When an adsorbed Pt monomer at a type-B step (triangular microfacet) on Cu(111) is calculated with transition-state theory on r2SCAN+rVV10 (remark: this method missed its lab check on barriers; the adatom is metastable, as it's lower once it enters or rearranges the surface), the rate per path of descending the step by a hop (25 °C) is 2.1e-05 s⁻¹, the rate per path of descending the step by a hop (100 °C) is 0.051 s⁻¹, the rate per path of descending the step by a hop (250 °C) is 360 s⁻¹ and the rate per path of descending the step by a hop (400 °C) is 50000 s⁻¹.

When a lone iridium adatom at a B step on Ir(111) whose edge has germanium in every second site is calculated with transition-state theory on PBEsol with r2SCAN+rVV10's prefactor (remark: the same calculation in r2SCAN+rVV10 missed its lab check on barriers; the adatom is metastable, as it's lower once it enters or rearranges the surface; the added element's arrangement is assumed), the rate per path of descending the step by a hop (25 °C) is 0.96 s⁻¹, the rate per path of descending the step by a hop (100 °C) is 290 s⁻¹, the rate per path of descending the step by a hop (250 °C) is 200000 s⁻¹ and the rate per path of descending the step by a hop (400 °C) is 7.3e+06 s⁻¹.

We ran transition-state theory on PBEsol on a single Ir adatom at a close-packed step of Rh(100) (remark: the same calculation in r2SCAN+rVV10 missed its lab check on barriers) and found that its rate per path of descending the step by a hop (25 °C) is 7.2e-16 s⁻¹, its rate per path of descending the step by a hop (100 °C) is 2.4e-10 s⁻¹, its rate per path of descending the step by a hop (250 °C) is 0.00049 s⁻¹ and its rate per path of descending the step by a hop (400 °C) is 1.5 s⁻¹.

We ran transition-state theory on r2SCAN+rVV10 on one adsorbed Mo atom at a step along the close-packed direction of Mo(110) with an alternating Mo–Mg edge (remark: this method missed its lab check on barriers; the adatom is metastable, as it's lower once it enters or rearranges the surface; the slab's magnetism may be an artefact; the added element's arrangement is assumed) and found that its rate per path of descending the step by a hop (25 °C) is 6.2e-23 s⁻¹, its rate per path of descending the step by a hop (100 °C) is 7.6e-16 s⁻¹, its rate per path of descending the step by a hop (250 °C) is 9.2e-08 s⁻¹ and its rate per path of descending the step by a hop (400 °C) is 0.0028 s⁻¹.

We ran transition-state theory on r2SCAN+rVV10 with PBEsol's prefactor on a single Ni adatom at an A step (with a square microfacet) of Ru(0001) (remark: this method missed its lab check on barriers; the program warned about an electronic state; the slab's magnetism may be an artefact) and found that its rate per path of descending the step by a hop (25 °C) is 74 s⁻¹, its rate per path of descending the step by a hop (100 °C) is 10000 s⁻¹, its rate per path of descending the step by a hop (250 °C) is 2.7e+06 s⁻¹ and its rate per path of descending the step by a hop (400 °C) is 6e+07 s⁻¹.